Calculated properties

We ran PET-OMat-S (machine-learned potential) on a Re_Ge center in L12 Fe3Ge (1 in 8) and found that its substitution energy is 1.1 eV.
When a Cu_Te center (4-fold site) in Ga2Te5 (digallium pentatelluride) (I4/m) (1 in 20) is calculated with MACE-MPA-0 (machine-learned potential), the substitution energy is 0.5 eV.
When a Cd_Ga center in Y2GaSnGe (P21/m) (1 in 6) is calculated with r²SCAN+SOC (remark: doubtful: it includes the strain energy of another functional's geometry), the substitution energy is 1.1 eV.
We ran SevenNet-l3i5 (machine-learned potential) on a Sb_Pb center in inverse perovskite Ba3PbO (1 in 7) and found that its substitution energy is -0.9 eV.
When a Nb_Hf center in HfTiNiSi2 (I-4m2) (1 in 5) is calculated with r²SCAN+rVV10, the substitution energy is 0.8 eV.
When a Se_Cl center in LiH2OCl (Pmma) (1 in 8) is calculated with HSE06, the substitution energy is 3.1 eV.
We ran PET-OMat-S (machine-learned potential) on Ge substituting for As in YFe4As2 (P42/mnm) (1 in 8) and found that its substitution energy is 0.4 eV.
When Cd substituting for Li in LiAlPb2O6 (R3) (1 in 4) is calculated with PBEsol (remark: doubtful: two programs disagree under PBEsol), the substitution energy is 1.8 eV.
We ran PBEsol on P substituting for Sb in zinc-blende GaSb (F-43m) (1 in 16) (remark: doubtful) and found that its substitution energy is -0.2 eV.
We ran r2SCAN on a Rh_Cu center in CuBS2 (I-42d) (1 in 8) and found that its substitution energy is 1.5 eV.
We ran HSE06 on a Ti_Cr center in CrGaSe3 (Cc) (1 in 6) (remark: doubtful: it includes the strain energy of another functional's geometry) and found that its substitution energy is -1.2 eV.
We ran HSE06 on Ga substituting for Si in Mn2AlSi (P4/mmm) (1 in 8) (remark: doubtful: it includes the strain energy of another functional's geometry) and found that its substitution energy is -0.4 eV.
We ran LDA on a P_Al center in Al2O3 (aluminum oxide) (Pbcn) (1 in 16) (remark: doubtful: it includes the strain energy of another functional's geometry) and found that its substitution energy is 6.2 eV.
When a Cd_V center in D022 vanadium trialuminide (I4/mmm) (1 in 9) is calculated with HSE06, the substitution energy is 3.6 eV.
We ran AM05 on Sn substituting for V in Sc3VO7 (C2221) (1 in 4) (remark: doubtful: it includes the strain energy of another functional's geometry) and found that its substitution energy is 4.2 eV.
We ran PBEsol on Nb substituting for V in zircon-type ScVO4 (I41/amd) (1 in 6) and found that its substitution energy is -0.1 eV.
When a Ge_Bi center in a sheet of SiBiTe3 (1 in 6) is calculated with r2SCAN, the substitution energy is 1.1 eV.
We ran r2SCAN on a Zr_U center in UAgCu4 (F-43m) (1 in 4) (remark: not the ground state; doubtful: the cells may be in different spin or electronic states, so their differences needn't come from the stated change) and found that its substitution energy is -1.9 eV.
When V substituting for Ir in CaIrO3 (P6322) (1 in 6) is calculated with HSE06, the substitution energy is -6.5 eV.
We ran r2SCAN on Cl substituting for Se in CdInAlSe4 (I-4) (1 in 20) and found that its substitution energy is 0.4 eV.
We ran MACE-MPA-0 (machine-learned potential) on a Li_Pd center in Sr2PdSn3 (Fmmm) (1 in 4) and found that its substitution energy is 0.5 eV.
When a Bi_Te center (site 1 of 3) in Mg2CdTe3 (Cc) (1 in 18) is calculated with PBEsol, the substitution energy is 2.3 eV.
When an In_Si center in gamma-yttrium pyrosilicate (1 in 8) is calculated with LDA (remark: doubtful: it includes the strain energy of another functional's geometry), the substitution energy is 7.8 eV.
We ran r²SCAN+D3(BJ)-ATM on a Ga_Ti center in a sheet of HfTiSSe3 (1 in 6) (remark: doubtful: it includes the strain energy of another functional's geometry) and found that its substitution energy is 3.2 eV.
We ran r2SCAN on a Si_C center (site 2 of 3) in Zr7C3N4 (Cm) (1 in 9) and found that its substitution energy is 3.6 eV.
When Sn substituting for In in MgLaAgIn (F-43m) (1 in 8) is calculated with PBEsol, the substitution energy is -0.3 eV.
When an Ir_Si center in chalcopyrite zinc silicon arsenide (I-42d) (1 in 8) is calculated with PET-OMat-S (machine-learned potential), the substitution energy is 1.6 eV.
When an In_Si center in Ni7Si (Fm-3m) (1 in 4) is calculated with r2SCAN (remark: doubtful), the substitution energy is 1.8 eV.
We ran rev-vdW-DF2 on a W_Zr center in ZrNi4P2 (P42/mnm) (1 in 4) (remark: doubtful: it includes the strain energy of another functional's geometry) and found that its substitution energy is 3.5 eV.
When Sc substituting for Ti in TiV5 (C2/m) (1 in 4) is calculated with HSE06, the substitution energy is 0.6 eV.
When a Ge_As center (site 1 of 2) in In3Ga3P4As2 (P1) (1 in 6) is calculated with BEEF-vdW (remark: doubtful: it includes the strain energy of another functional's geometry), the substitution energy is 1.3 eV.
When a P_Bi center in Y4GeBiSe2 (P2/m) (1 in 4) is calculated with r²SCAN+SOC (remark: doubtful: it includes the strain energy of another functional's geometry), the substitution energy is -2.0 eV.